First-principles data

triclinic hafnium tetraiodide (HfI₄) (space group P1̄, #2), neutral Hf vacancy defect, 30-atom supercell, Hf-rich conditions by rVV10 -> defect formation enthalpy ΔHf 5.69 eV
HfTiN2 (space group I41/amd), neutral Ti vacancy, 32-atom cell, from the pure elements by WC (remark: doubtful: it includes the strain energy of another functional's geometry) -> defect formation enthalpy ΔHf 2.86 eV
InGaAl4Sb6 (space group P1), neutral Al vacancy (site 4 of 4), 24-atom cell, from the pure elements by vdW-DF-cx (remark: doubtful: it includes the strain energy of another functional's geometry) -> defect formation enthalpy ΔHf 2.21 eV
trigonal La₃P₂Rh₉ (space group P3̄m1, #164), neutral P vacancy defect, supercell size: 28 atoms, reference: pure elements by PET-OMat-S (machine-learned potential) -> defect formation enthalpy ΔHf 3.62 eV
cubic GaNi₄Zr (space group F4̄3m, #216), neutral antisite Ga on the Zr sublattice, supercell size: 24 atoms, reference: pure elements by optB86b-vdW (remark: doubtful: it includes the strain energy of another functional's geometry) -> defect formation enthalpy ΔHf 1.63 eV
tetragonal In₂LaMgZn (space group I4̄m2, #119), neutral Zn vacancy defect, supercell size: 25 atoms, reference: pure elements by r2SCAN -> defect formation enthalpy ΔHf 1.46 eV
monoclinic S₃Tl₂Zr (space group P2₁/m, #11), neutral Zr vacancy defect, supercell size: 24 atoms, reference: pure elements by r2SCAN (remark: doubtful: it includes the strain energy of another functional's geometry) -> defect formation enthalpy ΔHf 8.03 eV
In3NP2 (space group P3m1), neutral In vacancy (site 4 of 6), 36-atom cell, from the pure elements by vdW-DF (remark: doubtful: it includes the strain energy of another functional's geometry) -> defect formation enthalpy ΔHf 1.90 eV
monoclinic Al₂Ba₃Sn₃ (space group P2₁/m, #11), neutral antisite Sn on the Al sublattice, supercell size: 32 atoms, reference: pure elements by PET-OMat-S (machine-learned potential) -> defect formation enthalpy ΔHf -0.19 eV
rhombohedral CoTa₂V₃ (space group R3̄m, #166), neutral antisite Co on the vanadium sublattice, supercell size: 24 atoms, reference: pure elements by rev-vdW-DF2 (remark: doubtful: it includes the strain energy of another functional's geometry) -> defect formation enthalpy ΔHf -0.27 eV
CdZn7S6Te2 (space group P3m1), neutral S vacancy (site 6 of 6), 48-atom cell, from the pure elements by PET-OMat-S (machine-learned potential) -> defect formation enthalpy ΔHf 3.39 eV
monoclinic As₂In₆NP₃ (space group Cm, #8), neutral antisite N on the P sublattice (site 2 of 3), supercell size: 36 atoms, reference: pure elements by r2SCAN -> defect formation enthalpy ΔHf 1.42 eV
tetragonal AlIr₄La₂Sn₃ (space group P4̄m2, #115), neutral H in an interstitial position, supercell size: 30 atoms, reference: pure elements by PBEsol -> defect formation enthalpy ΔHf -0.39 eV
trigonal MgPb₂Se₃ (space group P3̄m1, #164), neutral antisite Pb on the Se sublattice (site 4 of 4), supercell size: 48 atoms, reference: pure elements by PET-OMat-S (machine-learned potential) -> defect formation enthalpy ΔHf 3.45 eV
tetragonal AlMoN₂Ta₂ (space group P4/nmm, #129), neutral N vacancy defect (next to 1 Al and 5 Ta), supercell size: 48 atoms, reference: pure elements by HSE06 (remark: doubtful: it includes the strain energy of another functional's geometry) -> defect formation enthalpy ΔHf 1.84 eV
tetragonal CrCuNi₁₄ (space group P4/mmm, #123), neutral Ni vacancy defect (site 5 of 5), supercell size: 32 atoms, reference: pure elements by r2SCAN+rVV10 -> defect formation enthalpy ΔHf 1.73 eV
trigonal ordered Mg₀.₅Cd₀.₁₂₅Zn₀.₃₇₅O (space group P3m1, #156), neutral O vacancy defect (site 2 of 8), supercell size: 48 atoms, reference: pure elements by PBEsol -> defect formation enthalpy ΔHf 4.65 eV
rhombohedral CuRh₂Sr₃ (space group R3̄c, #167), neutral Cu self-interstitial, supercell size: 24 atoms, reference: pure elements by SevenNet-0 (machine-learned potential) -> defect formation enthalpy ΔHf 0.47 eV
HfZr3SeTe7 (space group Pm), neutral Te vacancy (site 4 of 7), 24-atom cell, from the pure elements by SCAN+rVV10 (remark: doubtful: it includes the strain energy of another functional's geometry) -> defect formation enthalpy ΔHf 3.12 eV
RhCoCu2Al6 (space group P3m1), neutral Co-on-Al antisite (next to 6 Al, 4 Cu and 1 Rh), 30-atom cell, from the pure elements by SevenNet-0 (machine-learned potential) -> defect formation enthalpy ΔHf 0.75 eV
rhombohedral ordered In₀.₂₅Ga₀.₇₅Te₀.₅Se₀.₅ (space group R3m, #160), neutral Se vacancy defect (site 1 of 2), supercell size: 32 atoms, reference: pure elements by r2SCAN+D3(BJ)-ATM -> defect formation enthalpy ΔHf 2.80 eV
Ag5Cu6Al (space group Cm), neutral Ag vacancy (next to 7 Ag and 6 Cu), 36-atom cell, from the pure elements by r2SCAN -> defect formation enthalpy ΔHf 1.09 eV
monoclinic Ge₄SiSn (space group Cm, #8), neutral antisite Sn on the Ge sublattice (site 8 of 8), supercell size: 36 atoms, reference: pure elements by r2SCAN (remark: doubtful: it includes the strain energy of another functional's geometry) -> defect formation enthalpy ΔHf 0.18 eV
triclinic CdMgTe₆Zn₄ (space group P1, #1), neutral Zn vacancy defect (site 4 of 4), supercell size: 36 atoms, reference: pure elements by LDA (remark: doubtful: it includes the strain energy of another functional's geometry) -> defect formation enthalpy ΔHf 2.33 eV